DFT results

Compound & Symmetry & System & expt. & Functional & Remark & Result \\
\hline
tetragonal Ga$_3$AlP$_2$As$_2$ & P$\bar{4}$m2, No. 115 & Ge$_{\mathrm{As}}$, 1 out of 8 & - & HSE06 & doubtful & total magnetization of the cell 1 Bohr magnetons \\
tetragonal Pd$_5$SnSi & P4/mmm, No. 123 & Ge$_{\mathrm{Si}}$, 1 out of 4 & - & HSE06 & - & DOS within ~0.4 eV of E$_F$ 0.159 states/eV per atom \\
tetragonal Rh$_3$Pt & I4/mmm, No. 139 & - & - & PBEsol & - & DOS within ~0.4 eV of E$_F$ 1.477 states/eV per atom \\
tetragonal Y$_2$ScGe$_2$ & P4/mbm, No. 127 & (100) slab, 14.5 Å thin film & - & HSE06 & doubtful: it includes the strain energy of another functional's geometry & surface energy per unit area 1.54 J/m^2 \\
B2 TiRu & Pm$\bar{3}$m, No. 221 & - & - & PBEsol+DMFT & - & largest screened d-shell local moment in the paramagnetic phase 0.059 Bohr magnetons; largest equal-time local magnetic moment of any d shell 1.555 Bohr magnetons \\
Be2H4BNO3F2 & R3 & Si substituting for B, 1 in 4 & - & r2SCAN+rVV10 & - & total magnetization of the cell 1 Bohr magnetons; maximum spin magnetic moment on a single atom 0.132 Bohr magnetons \\
PtPd4Ni4 & I4/mmm & (100) surface, 8.0 Å film & - & PBEsol & - & DOS within ~0.2 eV of E$_F$ 1.636 states/eV per atom; spin polarization near the Fermi level -67.78 %; maximum spin magnetic moment on a single atom 0.920 Bohr magnetons \\
wurtzite CdS & P63mc & Ca substituting for Cd, 1 in 18 & undoped CdS (P63mc): band gap 2.42 eV (bulk) & r2SCAN & - & calculated largest energy gap near the Fermi level 1.758 eV; calculated E$_{gap}$ (HOMO-LUMO) 1.758 eV \\
In5Al2NP6 & Cm & - & - & r2SCAN & - & length of lattice vector a 17.30 Å; lattice parameter b 3.992 Å; unit-cell parameter c 9.815 Å; β (conventional cell) 111.5 deg \\
hexagonal TlBr (thallium(I) bromide) & P6$_3$/mmc, No. 194 & (11$\bar{2}$0) slab, 11.2 Å thin film & - & sX-LDA & doubtful: it includes the strain energy of another functional's geometry & surface energy per unit area 0.18 J/m^2 \\
tetragonal YIr$_4$Ga$_6$ & I$\bar{4}$2m, No. 121 & (001) slab, 4.6 Å thin film & - & PBEsol & - & E$_{vac}$ − E$_F$ 4.82 eV \\
orthorhombic La$_2$GaTe & Cmcm, No. 63 & - & - & HSE06 & - & calculated bandgap 0.00 eV \\
Mg3La2Co2 & C2/m & (100) surface, 9.9 Å film & - & r2SCAN & - & E$_{vac}$ − E$_F$ 2.98 eV \\
Na2MnSiSe4 & P-4 & neutral Si vacancy, 32-atom cell & - & GW (G₀W₀@r2SCAN) & - & calculated largest energy gap near the Fermi level 1.707 eV \\
tetragonal Pt$_2$CuGa & I4/mmm, No. 139 & (100) slab, 4.0 Å thin film & - & HSE06 & - & calculated bandgap 0.00 eV \\
hexagonal ScIrGa & P$\bar{6}$2m, No. 189 & - & - & PBEsol & - & lowest optical phonon frequency at Γ (imaginary shown as negative) 70.96 cm⁻¹ \\
Cu3AgSb4S8 & Pm & - & - & PBEsol & - & volume per atom 20.6 Å³/atom \\
GaAl2PSb2 & Cm & - & - & r2SCAN & - & volume per atom 26.0 Å³/atom \\
MnAsSe4 & - & sheet & - & r2SCAN & - & E$_{vac}$ − E$_F$ 5.54 eV \\
monoclinic Ti$_4$Nb$_3$MoFe$_4$ & P2/m, No. 10 & - & - & r2SCAN & - & density 7.267 g/cc; average distance from each atom to its closest neighbor 2.524 Å; length of lattice vector a 5.376 Å; lattice parameter b 5.179 Å; unit-cell parameter c 6.480 Å; β (conventional cell) 90.09 deg \\
orthorhombic MgNiO$_3$ & Pnma, No. 62 & (001) slab, 9.7 Å thin film & - & LDA & - & calculated bandgap 0.00 eV \\
ZrPdAs & P31m & neutral As-on-Pd antisite, 27-atom cell, from the pure elements & - & PBEsol & - & ΔE$_f$ 1.62 eV \\
Nb3Ru4Cu & I4/mmm & (100) surface, 4.4 Å film & - & HSE06 & - & E$_{vac}$ − E$_F$ 4.51 eV \\
tetragonal TaMoN & P4/nmm, No. 129 & Ca$_{\mathrm{Ta}}$, 1 out of 8 & - & TASK & - & DOS within ~0.4 eV of E$_F$ 0.230 states/eV per atom \\
ZnTe & F-43m & Si substituting for Zn, 1 in 16 & undoped ZnTe (F-43m): band gap 2.26 eV (bulk) & CAM-B3LYP & - & calculated largest energy gap near the Fermi level 3.762 eV; calculated E$_{gap}$ (HOMO-LUMO) 3.762 eV \\
CaZnSn & P63mc & - & - & r2SCAN & - & DOS within ~0.2 eV of E$_F$ 0.087 states/eV per atom \\
YZn2Ga2 & I4/mmm & - & - & r2SCAN & doubtful: the k-mesh, or the interpolation on it, may be too coarse & length of lattice vector a 4.074 Å; unit-cell parameter c 10.79 Å \\
triclinic WMo$_3$Se$_3$Te$_5$ & P1, No. 1 & Br$_{\mathrm{Te}}$ (site 2 of 5), 1 out of 10 & - & rVV10 & doubtful: the cell isn't fully relaxed & substitutional energy 0.22 eV \\
hexagonal Sc$_4$InGaN$_2$ & P$\bar{6}$m2, No. 187 & Se$_{\mathrm{N}}$, 1 out of 8 & - & PBEsol & - & DOS within ~0.4 eV of E$_F$ 0.505 states/eV per atom \\
Au3Ag4 & Immm & (010) surface, 10.2 Å film & - & EAM (force field) & - & surface energy per unit area 1.01 J/m^2 \\
AuIn2Sn2Sb & R-3m & (11-20) surface, 10.8 Å film & - & r2SCAN & - & average distance from each atom to its closest neighbor 2.890 Å; film thickness t from the outermost nuclear positions 8.764 Å; min. internuclear distance 2.759 Å \\
alpha-nickel molybdate & - & Cd$_{\mathrm{Ni}}$ (site 1 of 2), 1 out of 4 & - & HSE06 & - & length of lattice vector a 9.703 Å; lattice parameter b 9.062 Å; unit-cell parameter c 7.712 Å; average distance from the dopant site to its 6 nearest neighbors 2.221 Å; lattice volume change on a per-atom basis 5.790 % \\